compound	space group	case	method	remark	result
La$_3$SiO$_2$N$_3$	Fmm2	-	G0W0@r2SCAN	-	calculated minimum direct gap minus fundamental gap from G0W0, excluding exciton binding 0.18 eV
Sc4C3	I-43d	(211) surface	r2SCAN+rVV10	may be polar	surface energy per unit area 2.17 J/m2
magnesium metaborate (MgB$_2$O$_4$)	I$\bar{4}$	-	AFQMC on the volume (with the RPA's size correction)	-	AFQMC equilibrium volume 8.25 Å³/atom; AFQMC volume correction -0.2 %; bulk modulus K calculated with AFQMC 181.8 GPa
NaGdO$_2$	I4$_1$/amd	-	HSE06	-	calculated minimum direct energy gap 5.47 eV
HgGeS	P21/m	-	G0W0@r2SCAN (with r2SCAN's spin-orbit coupling added)	-	calculated lowest direct G₀W₀ quasiparticle gap including SOC 1.69 eV; calculated G₀W₀+SOC gap difference E$_g$(direct) − E$_g$(fundamental) 0.93 eV
Y$_3$ZnIn$_2$	P4/mmm	-	r²SCAN	the crystal is unstable	negative of the reaction energy for H$_2$ uptake 2.32 eV per molecule
Hf$_4$GaN$_2$	P6$_3$/mmc	(20$\bar{2}$1) face	r²SCAN	-	electron work function 3.84 eV
YFe$_4$B	P6/mmm	-	r²SCAN	-	B$_0$ 152 GPa
Fe$_8$Co$_2$Ga	C2/m	(100) face	r²SCAN	-	surface energy per unit area 2.27 J/m2
MnFeGa	Pnma	-	r²SCAN	-	formation energy -0.16 eV/atom
CS$_2$O$_3$F$_2$	P3$_1$21	(11$\bar{2}$0) face	r2SCAN+D4	-	surface energy per unit area 0.15 J/m2
LiSb$_3$O$_4$Cl$_2$	Amm2	-	r2SCANh	-	calculated minimum direct energy gap 3.60 eV; ρ 5.14 g/cc; energy relative to competing phases 33 meV atom⁻¹
trititanium pentoxide (Ti$_3$O$_5$)	C2/m	-	r2SCAN+U	-	largest atomic magnetic moment 0.59 μ_B; magnetization 0.00 T; ferromagnetic stabilization energy relative to the lowest competing magnetic order -65 meV per magnetic atom
Li2NiP2O7	P21	-	r2SCAN+U	-	ρ 3.06 g/cc; energy relative to competing phases 9 meV atom⁻¹
Y3Ni3Ga8	Cm	(100) surface, no spin	r²SCAN	-	surface energy per unit area 1.26 J/m2
β-potassium ditelluride	-	-	HSE06	-	calculated E$_g$ 1.45 eV
Ge$_2$TeSe	R$\bar{3}$m	-	r2SCAN+rVV10	-	shear modulus of elasticity 49 GPa; Young's modulus E 114 GPa
Li5Cu2Fe5O12	C2	-	r2SCAN+U	-	B$_0$ 136 GPa
Mn$_3$RhAs$_4$	P2/m	(001) face	r²SCAN	-	surface energy per unit area 0.89 J/m2
kagome Fe$_3$Sn$_2$	-	double counting: fixed, bands: r2scan, kelvin: 300	r2SCAN+DMFT at 300 K with a fixed double counting, paramagnetic	-	DMFT-calculated electronic gap of the paramagnet 0.0 eV; largest long-lived local moment along one axis in paramagnetic DMFT 1.60 μ_B; max. local √⟨m_z²⟩ (DMFT) 2.27 μ_B
HgAl$_2$Sb$_2$O$_7$	R32	(10$\bar{1}$1) face	r²SCAN	-	surface energy per unit area 0.33 J/m2
TiCo$_7$	Fm$\bar{3}$m	(110) face	r²SCAN	-	electron work function 4.43 eV
chalcopyrite MgSnAs$_2$	-	-	r2SCAN+rVV10	-	calculated E$_g$ 1.01 eV
BeAl$_2$SiN$_4$	Pmn2$_1$	-	HSE06	-	magnetic moment 0.00 μB per atom
Cu$_3$Ru$_4$O$_{12}$	Im$\bar{3}$	-	r²SCAN	-	largest atomic magnetic moment 1.13 μ_B; magnetization 0.41 T; magnitude of the spin polarization at the Fermi level 97 %; ferromagnetic stabilization energy relative to the lowest competing magnetic order 28 meV per magnetic atom
Ti$_6$GaSb	Pm$\bar{3}$	-	r²SCAN	-	shear modulus of elasticity 57 GPa; Young's modulus E 148 GPa
RuPS	P2$_1$3	-	r2SCAN+rVV10	-	calculated E$_g$ 0.00 eV
lithium orthoantimonate (Li$_3$SbO$_4$)	P2/c	-	r²SCAN	-	B$_0$ 98 GPa
Zn2SnSiP4	I-4	-	HSE06	-	magnetic moment 0.00 μB per atom
Ba$_2$AuBi	Fm$\bar{3}$m	-	HSE06	-	calculated minimum direct energy gap 1.18 eV
(SOF$_3$)(PF$_6$)	Pnma	-	r2SCAN+rVV10	-	B$_0$ 20 GPa
SmCrTeO$_6$	P$\bar{3}$1c	-	HSE06	4f levels left out	calculated minimum direct energy gap 4.73 eV